{"compound": "Ba23Sr6CuO30", "space_group": "P1", "method": "r2SCAN", "bulk modulus [GPa]": 73}
{"compound": "CuInTe2", "space_group": "Pmc21", "measured": "CuInTe2 (chalcopyrite, I-42d): bulk modulus = 45.4 GPa", "method": "r2SCAN+rVV10", "bulk modulus [GPa]": 52}
{"compound": "CoNiSi2", "space_group": "P21/m", "method": "PBEsol", "bulk modulus [GPa]": 196}
{"compound": "GeTaMoO6", "space_group": "P42nm", "method": "r2SCAN+U+rVV10", "bulk modulus [GPa]": 242}
{"compound": "LiCa3AlAs2S2", "space_group": "P21/c", "method": "r2SCAN+rVV10", "bulk modulus [GPa]": 59}
{"compound": "Pd5S", "space_group": "I4/m", "method": "r2SCAN", "bulk modulus [GPa]": 147}
{"compound": "Tl3InZr2O10", "space_group": "P21/m", "method": "r2SCAN", "bulk modulus [GPa]": 138}
{"compound": "TiTe4", "space_group": "P4/mcc", "method": "r2SCAN", "bulk modulus [GPa]": 31}
{"compound": "Ba2HfZrO6", "space_group": "Fm-3m", "method": "r2SCAN", "bulk modulus [GPa]": 167}
{"compound": "YAgSe2", "space_group": "Pnma", "method": "r2SCAN", "bulk modulus [GPa]": 53}
{"compound": "MgRe2Al", "space_group": "P4mm", "method": "PBEsol", "bulk modulus [GPa]": 153}
{"compound": "Fe3Ni20B6", "space_group": "Fm-3m", "method": "r2SCAN", "bulk modulus [GPa]": 242}
{"compound": "Mn23O42(AsO4)2", "space_group": "R-3", "method": "r2SCAN+U+rVV10", "bulk modulus [GPa]": 56}
{"compound": "ZnGa5HfN7", "space_group": "Cm", "method": "r2SCAN", "bulk modulus [GPa]": 178}
{"compound": "Ta8C7", "space_group": "P-3m1", "method": "r2SCAN", "bulk modulus [GPa]": 320}
{"compound": "NaMg2Hf2Ta11", "space_group": "P4/mmm", "method": "r2SCAN", "bulk modulus [GPa]": 82}